Calculated properties

PET-MAD-S 1.6 (machine-learned potential) predicts that V2MoO8 (Cmm2) (ε_[100] = -1.5%, uniaxial) has an energy relative to the unstrained cell of 1.626 meV/atom and a uniaxial stress, positive in tension of -2.553 GPa.